First-principles data

HSE06 hybrid DFT predicts that the KBrF6(11-20) surface (R-3m) (11.5 Å thick film) has a calculated bandgap energy of 5.12 eV. HISS gives the YGeBi(001) surface (Cmcm) (6.2 Å thick film) a calculated bandgap energy of 0.00 eV. DFT-LDA gives the MoTa5(10-10) surface (P-3m1) (4.0 Å thick film) a calculated bandgap energy of 0.00 eV. HSE03+SOC predicts that the AlAu(110) surface (I4/mcm) (12.3 Å thick film) has a calculated bandgap energy of 0.00 eV. When bulk AlAu (monoclinic B31, P21/m) is measured, the band gap is 0 eV (metallic, no gap). HSE06 hybrid DFT gives Mg3PdZn (C2/m) a calculated bandgap energy of 0.00 eV. BEEF-vdW gives BiPd2Sr (Pmmn) a calculated bandgap energy of 0.00 eV. r2SCAN meta-GGA gives In2TeS (Pmn21) (remark: doubtful: it relaxed to a cell whose proportions differ from the given one's by over 8%) a calculated bandgap energy of 1.59 eV. HSE06 hybrid DFT predicts that Rb2Cs2OAt2 (I4/mmm) has a calculated bandgap energy of 2.02 eV. DFT (PBEsol) predicts that the In4PdCe(110) surface (Cmcm) (4.4 Å thick film) has a calculated bandgap energy of 0.00 eV. HSE06 hybrid DFT gives the B2 CuGd(110) surface (14.6 Å thick film) a calculated bandgap energy of 0.00 eV. HSE06 hybrid DFT predicts that Al3CuAg (I4mm) has a calculated bandgap energy of 0.00 eV. DFT (PBEsol) gives the W3Nb(110) surface (Fm-3m) (9.0 Å thick film) a calculated bandgap energy of 0.00 eV. r2SCAN meta-GGA gives the Zn2CuBa(11-20) surface (R3m) (8.6 Å thick film) a calculated bandgap energy of 0.00 eV. r2SCAN meta-GGA gives the FeLaSi3(100) surface (I4mm) (4.1 Å thick film) a calculated bandgap energy of 0.00 eV. r²SCAN+SOC gives the RhIrGe4(110) surface (I41/amd) (6.2 Å thick film) a calculated bandgap energy of 0.00 eV. PBEsol+D3(BJ) gives CaCu2SiSe4 (I222) a calculated bandgap energy of 0.00 eV. HSE06 hybrid DFT predicts that a (010) film of Pb2FeLiO6 (approximately 8 Å thick, indexed in the ordered unit cell, with Zr on the outermost Pb sites) (remark: doubtful: the run may have ended in a false, metastable or unconverged electronic or spin state) has a calculated bandgap energy of 0.00 eV. optB88-vdW predicts that a (10-10) film of Nb6CN2 (approximately 9 Å thick, indexed in the ordered unit cell, with Ta on the outermost Nb sites) has a calculated bandgap energy of 0.00 eV. SOGGA11 predicts that BiPb2I (R-3m) has a calculated bandgap energy of 0.00 eV. HSE06 hybrid DFT predicts that the AgPd2Ca3(110) surface (P4/mmm) (10.0 Å thick film) has a calculated bandgap energy of 0.00 eV. MS-PBEl gives a (101) film of Ga2Ni2Sr (approximately 12 Å thick, indexed in the ordered unit cell, with In on the outermost Ga sites) a calculated bandgap energy of 0.00 eV. PBEsol+D3 gives the MgBaO2(100) surface (P4/nmm) (5.9 Å thick film) a calculated bandgap energy of 2.40 eV. HSE06 hybrid DFT gives the (10-10) surface of Mg3IrCu2 (P-3m1) (7.6 Å film) a calculated bandgap energy of 0.00 eV. optB86b-vdW gives a sheet of SnHf2Se6 (C2/m) (layer count 1) a calculated bandgap energy of 0.47 eV. HSE06+D3 gives a sheet of Sn3Zr2S7Se3 (Cm) (thickness of 2 layers) a calculated bandgap energy of 1.62 eV. r2SCAN meta-GGA gives a sheet of ZrBrCl (R3m) (thickness of 2 layers) a calculated bandgap energy of 0.79 eV. r2SCAN meta-GGA predicts that the (110) surface of LaZrPd2 (P4/mmm) (4.7 Å film) has a calculated bandgap energy of 0.00 eV. HISS+SOC predicts that the Cu3TlSe2(100) surface (C2/m) (13.8 Å thick film) has a calculated bandgap energy of 1.06 eV. HSE06 hybrid DFT gives w-BAs a calculated bandgap energy of 1.79 eV. Experiment gives BAs (cubic, F-43m) a band gap of 1.81 eV. DFT (PBEsol) predicts that the Nb2Hf2CN2(100) surface (Imm2) (6.6 Å thick film) has a calculated bandgap energy of 0.00 eV. r²SCANh predicts that GaHg2CuTe3S (Cm) has a calculated bandgap energy of 0.49 eV. HISS+SOC gives the KGeNO(100) surface (Pca21) (14.4 Å thick film) a calculated bandgap energy of 4.47 eV.